DFT results

| Formula | Space group | Case | observed | Theory | Remark | Result |
|---|---|---|---|---|---|---|
| CoFe$_2$ | P$\bar{3}$m1, #164 | (0001) biaxial strain, ε = -1.2% | - | DFT-HSE06 | - | density of states within about 0.2 eV of the Fermi level 0.260 states/eV per atom; spin polarisation near the Fermi level -25.03 %; largest spin moment on one atom 2.988 μB |
| TlCrF$_6$ | R$\bar{3}$, #148 | - | - | DFT-PBEsol | - | density of states within about 0.2 eV of the Fermi level 0.841 states/eV per atom; spin polarisation near the Fermi level 100 %; elastic constant C11 11.77 GPa; elastic constant C12 6.13 GPa; elastic constant C13 4.07 GPa; elastic constant C33 16.34 GPa |
| TiPdSi | P-62m | - | - | HSEsol | - | density of states within about 0.2 eV of the Fermi level 0.382 states/eV per atom; shear modulus (Hill average) 86.62 GPa; Young's modulus (Hill average) 226.1 GPa; energy relative to the Pnma structure 47.90 meV/atom; Poisson's ratio (Hill average) 0.305; longitudinal speed of sound in a polycrystal 6.616 km/s |
| Sn$_2$InCo$_4$Sb | I4/mmm, #139 | - | - | DFT-r2SCAN | - | density of states within about 0.2 eV of the Fermi level 0.670 states/eV per atom |
| GaCo$_2$Mn$_4$Si | P$\bar{4}$m2, #115 | (001) biaxial strain, ε = +2.4% | - | DFT-PBEsol | doubtful | density of states within about 0.2 eV of the Fermi level 0.602 states/eV per atom; spin polarisation near the Fermi level 85.42 %; largest spin moment on one atom 2.639 μB; energy relative to the unstrained cell 10.72 meV/atom; mean in-plane stress, positive in tension 6.630 GPa |
| PtPdSi$_2$ | P4mm, #99 | +1% uniaxial deformation along [100] | - | revTPSS | - | density of states within about 0.2 eV of the Fermi level 0.207 states/eV per atom; mean Fermi velocity 6.925 10⁵ m/s |
| Mo$_3$Nb$_5$ | P4/mmm, #123 | under 10 GPa pressure | - | DFT-PBEsol | doubtful: the k-mesh, or the interpolation on it, may be too coarse | density of states within about 0.2 eV of the Fermi level 0.712 states/eV per atom |
| Al$_2$CoY | Cmcm, #63 | - | - | PBEsol+SOC | - | density of states within about 0.2 eV of the Fermi level 0.743 states/eV per atom |
| ZrTi$_2$Se$_2$Te$_4$ | P3m1, #156 | (0001) biaxial strain, ε = +0.8% | - | DFT (LDA) | - | density of states within about 0.2 eV of the Fermi level 0.793 states/eV per atom |
| Ge3Si3C4 | R3m | - | - | r2SCAN+rVV10 | - | density of states within about 0.2 eV of the Fermi level 0.203 states/eV per atom |
| Ti$_3$SeTe$_5$ | P3m1, #156 | +4.5% shear, axes [1$\bar{1}$00] and [11$\bar{2}$0] | - | mBEEF | - | density of states within about 0.2 eV of the Fermi level 0.404 states/eV per atom |
| Ag$_5$Pd$_4$ | Immm, #71 | - | - | rMS-RPBEl | - | density of states within about 0.2 eV of the Fermi level 0.464 states/eV per atom |
| ZnAuNi$_2$ | P4/mmm, #123 | under 7.5 GPa pressure | - | LDA (VWN) | - | density of states within about 0.2 eV of the Fermi level 1.100 states/eV per atom; mean Fermi velocity 2.555 10⁵ m/s; largest spin moment on one atom 0.000 μB |
| SnPbGePAs | P1, #1 | - | - | DFT-HSE06 | - | density of states within about 0.2 eV of the Fermi level 0.115 states/eV per atom |
| CuRu$_2$Nb | P4/mmm, #123 | - | - | LAK | - | density of states within about 0.2 eV of the Fermi level 0.874 states/eV per atom; mean Fermi velocity 3.628 10⁵ m/s |
| NiPtCo$_4$Fe$_4$ | Amm2, #38 | under uniaxial strain of -4.5% in the [001] direction, other dimensions fixed | - | DFT-r2SCAN | - | density of states within about 0.2 eV of the Fermi level 0.725 states/eV per atom; spin polarisation near the Fermi level -68.42 %; largest spin moment on one atom 2.898 μB |
| Mo$_3$Ti | Fm$\bar{3}$m, #225 | - | - | vdW-DF | - | density of states within about 0.2 eV of the Fermi level 0.793 states/eV per atom; mean Fermi velocity 5.749 10⁵ m/s |
| SnZn$_8$ | I4/mmm, #139 | constrained to the Cu$_8$Sn lattice | - | DFT-r2SCAN | - | density of states within about 0.2 eV of the Fermi level 0.244 states/eV per atom |
| SnSc$_4$C$_2$Se | P$\bar{6}$m2, #187 | - | - | DFT-r2SCAN | - | density of states within about 0.2 eV of the Fermi level 0.203 states/eV per atom |
| CaTiIrAl | P4/nmm | -0.5% biaxial strain in the (110) plane | - | DFT-r2SCAN | doubtful: the average over energy may be far from the value at the Fermi level itself, and can even change the other way | density of states within about 0.2 eV of the Fermi level 0.206 states/eV per atom |
| Pt$_5$IrMo$_2$ | Amm2, #38 | (001) biaxial strain, ε = +1% | - | DFT-PBEsol | - | density of states within about 0.2 eV of the Fermi level 0.823 states/eV per atom; energy relative to the unstrained cell 4.510 meV/atom; mean in-plane stress, positive in tension 4.948 GPa |
| Sn$_2$Hf$_3$ | P4/mbm, #127 | - | - | DFT-PBEsol | - | density of states within about 0.2 eV of the Fermi level 0.723 states/eV per atom; shear modulus (Hill average) 67.19 GPa; Young's modulus (Hill average) 170.5 GPa; elastic constant C11 210.9 GPa; elastic constant C12 82.70 GPa; elastic constant C13 88.81 GPa |
| VMgN$_2$ | P6$_3$/mmc, #194 | - | - | DFT-PBEsol | - | density of states within about 0.2 eV of the Fermi level 0.401 states/eV per atom; spin polarisation near the Fermi level -33.99 %; largest spin moment on one atom 0.450 μB |
| Ti$_2$WSi$_2$C$_5$ | R3m, #160 | under 2.5 GPa pressure | - | TM | - | density of states within about 0.2 eV of the Fermi level 0.327 states/eV per atom |
| PtHf$_3$ | Pm$\bar{3}$n, #223 | - | - | DFT-HSE06 | - | density of states within about 0.2 eV of the Fermi level 0.694 states/eV per atom |
| NiTa$_7$ | Im$\bar{3}$m, #229 | - | - | DFT-r2SCAN | - | density of states within about 0.2 eV of the Fermi level 0.998 states/eV per atom |
| Pd$_3$Tl$_2$Se$_4$ | Fmmm, #69 | constrained to the Tl$_2$Ni$_3$Se$_4$ lattice | - | DFT (LDA) | - | density of states within about 0.2 eV of the Fermi level 0.220 states/eV per atom |
| L12 Pt$_3$Fe | Pm$\bar{3}$m, #221 | (001) plane strained biaxially by +1.6%, remaining dimensions unchanged | unstrained Pt3Fe (Pm-3m): ordered moment = 3.3 μB (for Fe) | DFT (LDA) | not the ground state | density of states within about 0.2 eV of the Fermi level 1.295 states/eV per atom; mean Fermi velocity 2.899 10⁵ m/s; spin polarisation near the Fermi level -41.65 %; largest spin moment on one atom 3.053 μB; orbital moment of the most magnetic element 0.115 μB; energy relative to the unstrained cell 12.05 meV/atom |
| NbWS$_4$ | P$\bar{6}$m2, #187 | - | - | rev-vdW-DF2 | - | density of states within about 0.2 eV of the Fermi level 0.455 states/eV per atom |
| Al$_2$Au$_2$Co | I4/mmm, #139 | constrained to the CoCu$_2$Al$_2$ lattice | - | v2-sregTM | - | density of states within about 0.2 eV of the Fermi level 0.456 states/eV per atom; spin polarisation near the Fermi level -25.17 %; largest spin moment on one atom 1.595 μB |
| Ru$_7$Ti$_2$ | Fmmm, #69 | +0.5% uniaxial deformation along [001] | - | r2SCAN+SOC | - | density of states within about 0.2 eV of the Fermi level 1.205 states/eV per atom |
| Ga$_4$PAsSb$_2$ | Cm, #8 | +4.5% shear, axes [001] and [010] | - | DFT-r2SCAN | doubtful: the k-mesh, or the interpolation on it, may be too coarse | density of states within about 0.2 eV of the Fermi level 0.015 states/eV per atom |